Formula, System, Theory, Remark, ¹⁷O QCC (C_Q) [MHz]
amorphous InGaZnO4 of low density (5.53 g/cm³), "O atom (bonded to 2 In and 2 Ga; 3.37 Å from the defect) at an O vacancy (charge +2; the missing O was bonded to 2 In and 1 Ga; nearest metals In at 2.4 Å, In at 2.5 Å, Ga at 2.9 Å, Ga at 3.0 Å and Zn at 3.1 Å)", HSE06 on r2SCAN geometries, such values missed their lab check; a learned potential made the glass, 3.46